Computed values

With PBEsol, we obtain for the (010) surface plane of Mo2C (dimolybdenum carbide) (Pnnm, No. 58) (film thickness 13.0 Å) an electronic DOS in a window of about ±0.2 eV centered on the Fermi energy of 0.645 states/eV per atom.
With SCAN, we obtain for Ba6 Bi1 Ga1 Sb1 (P-6, No. 174) (remark: doubtful: it includes the strain energy of another functional's geometry) an excess enthalpy over a mechanical mixture of P-62m Ba6GaSb2 and P-62m Ba6GaBi2 of 0.664 meV per atom.
With PBEsol, we obtain for Mn at the Ru position in RuO2 (ruthenium dioxide) (P42/mnm, No. 136) (site fraction 1/8) (remark: doubtful) a cell spin magnetic moment of 1.479 μ_B.
Calculations on Ga at the Cd position in Be1 Cd3 Se4 (P-43m, No. 215) (site fraction 1/12) with r2SCAN+rVV10 yield a substitutional energy of 1.3 eV.
With TM, we obtain for Cr3 Hf2 Ir1 (P63/mmc, No. 194) an electronic DOS in a window of about ±0.4 eV centered on the Fermi energy of 0.934 states/eV per atom.
With HSE06, we obtain for the (001) surface of MgNb2S4 (Pnnm) (8.4 Å film) an EA of 4.0 eV.
With r2SCAN+D4, we obtain for a neutral As interstitial in In6GaAs6Sb (P1) (28-atom cell, from the pure elements) (remark: doubtful) an E_form of 2.6 eV.
With PBEsol+D3, we obtain for the (100) surface plane of B1 Ga2 N2 P1 (Imm2, No. 44) (film thickness 9.6 Å) (remark: doubtful: it includes the strain energy of another functional's geometry) a surface energy of 1.6 J/m².
With optB88-vdW, we obtain for a neutral F vacancy in PtAgF6 (R-3) (32-atom cell) an electronic DOS in a window of about ±0.4 eV centered on the Fermi energy of 0.678 states/eV per atom.
With HSE06, we obtain for La2 Ni1 Pd1 Zn1 (Cm, No. 8) an electronic DOS in a window of about ±0.4 eV centered on the Fermi energy of 0.563 states/eV per atom and an excess enthalpy over a mechanical mixture of Immm La2Ni2Zn and Immm La2Pd2Zn of 5.439 meV per atom.
Calculations on Ag1 Ga1 Se4 Zn2 (Fmm2, No. 42) with HSE06 yield a lattice parameter a of 8.269 Å, a lattice parameter b of 8.272 Å, a lattice parameter c of 11.25 Å, a mass density of 5.387 g/cm^3, a mean nearest-neighbour distance of 2.460 Å and an avg. distance from Ga to its 4 NNs of 2.417 Å.
With PBEsol, we obtain for Zr5ScNbRh5 (P1) (close pair) an electronic DOS in a window of about ±0.4 eV centered on the Fermi energy of 0.715 states/eV per atom and an E(pair) − E(isolated defects) of -0.110 eV.
Calculations on Sb at the P position (3-fold site) in As3 B2 In3 P2 (Cm, No. 8) (site fraction 1/6) with N12 yield an electronic DOS in a window of about ±0.4 eV centered on the Fermi energy of 0.044 states/eV per atom.
With vdW-DF3-opt1, we obtain for Ag1 Sr2 (Pnma, No. 62) an electronic DOS in a window of about ±0.4 eV centered on the Fermi energy of 0.802 states/eV per atom.
With PET-OMat-S (machine-learned potential), we obtain for Bi at the Si position in Mg2 Pd3 Si1 (R-3m, No. 166) (site fraction 1/4) a substitutional energy of 1.8 eV.
With r²SCAN, we obtain for As1 Co2 Fe2 P3 Pd4 (Fmm2, No. 42) an avg. distance from As to its 5 NNs of 2.303 Å.
With r²SCAN, we obtain for Re substituting for Al in L12 TiAl3 (Pm-3m) (1 in 24) an electronic DOS in a window of about ±0.4 eV centered on the Fermi energy of 0.456 states/eV per atom.
Calculations on Rh4PtGa5 (P4/mmm) with PBEsol yield an elastic stiffness coefficient c33 of 225.1 GPa, an elastic stiffness coefficient c44 of 57.04 GPa, a Poisson's ratio (Voigt–Reuss–Hill average) of 0.391, a longitudinal sound speed in the polycrystalline material of 4.839 km s⁻¹, a polycrystalline transverse sound velocity of 2.051 km s⁻¹ and a θD from elastic constants of 288.6 K.
Calculations on the neutral Ti vacancy in Al1 Pt2 Ti1 (P4/mmm, No. 123) (32 atoms per supercell) with PBEsol yield an electronic DOS in a window of about ±0.4 eV centered on the Fermi energy of 0.676 states/eV per atom.
With PET-OMat-S (machine-learned potential), we obtain for Mo at the Ta position in L12 TaRh3 (Pm-3m, No. 221) (site fraction 1/8) a substitutional energy of 1.6 eV.
With CAM-B3LYP, we obtain for In8 P7 Sb1 (R3m, No. 160) a calculated largest gap near EF of 2.089 eV and a calculated energy gap between occupied and unoccupied states of 2.089 eV.
With rVV10, we obtain for CuAgRhI6 (R3) an electronic DOS in a window of about ±0.4 eV centered on the Fermi energy of 0.794 states/eV per atom, a highest phonon frequency at q = 0 for the cell used in the calculation of 186.3 cm⁻¹ and an excess enthalpy over a mechanical mixture of R-3 Cu2RhI6 and R-3 Ag2RhI6 of 1.929 meV per atom.
With r2SCAN+SOC, we obtain for Ag3 S3 Te1 (P21/m, No. 11) an E_f of 0.0 eV per atom.
Calculations on ScRhCuSi2 (I-4m2) with PET-OMAD-S (machine-learned potential) (remark: without LO-TO splitting) yield a maximum zone-center phonon frequency (no LO-TO splitting) of 499 cm⁻¹.
Calculations on the neutral Ag vacancy in Ag2 Bi2 Cs3 Rb1 (Pm, No. 6) (32 atoms per supercell) with HSE06 yield a calculated largest gap near EF of 0.752 eV and a calculated energy gap between occupied and unoccupied states of 0.000 eV.
Calculations on Hg at the Ga position (4-fold site) in Ga3 Ni4 Sn1 Sr2 (C222, No. 21) (site fraction 1/9) with PBEsol yield an electronic DOS in a window of about ±0.4 eV centered on the Fermi energy of 0.590 states/eV per atom.
With r²SCAN, we obtain for Ga substituting for Ge (site 3 of 6) in Sn2Ge6Se3Te5 (Pm) (16.7% Ga) a lattice parameter a of 4.389 Å, a lattice parameter b of 4.136 Å, a lattice parameter c of 24.52 Å, an average of the 6 shortest interatomic distances from the doping site of 3.033 Å and a volumetric strain based on volume per atom of -1.374 %.
Calculations on C2 S1 Se3 Y8 (C2/m, No. 12) with r²SCAN yield a calculated energy band gap of 0.0 eV.
Calculations on the neutral Th vacancy in Au2 K2 Te4 Th1 (C2/m, No. 12) (supercell size: 36 atoms, reference: pure elements) with SCAN+rVV10 (remark: doubtful: it includes the strain energy of another functional's geometry) yield an E_form of 6.6 eV.
Calculations on Te substituting for Cl in rock-salt AgCl (Fm-3m) (3.7% Te) with PBEsol (remark: doubtful) yield a cell spin magnetic moment of 0.987 μ_B and a largest atomic spin magnetic moment of 0.170 μ_B.
With r2SCAN+SOC, we obtain for the (11-20) surface plane of Ge1 Ir1 La1 (P63/mmc, No. 194) (film thickness 4.3 Å) (remark: doubtful) a work function of 3.2 eV.
Calculations on Cu4 Si2 Ti3 (P-62m, No. 189) with PET-MAD-S 1.6 (machine-learned potential) yield an elastic stiffness coefficient c44 of 90.76 GPa, a Poisson's ratio (Voigt–Reuss–Hill average) of 0.284, a longitudinal sound speed in the polycrystalline material of 6.279 km s⁻¹, a polycrystalline transverse sound velocity of 3.450 km s⁻¹ and a θD from elastic constants of 481.1 K.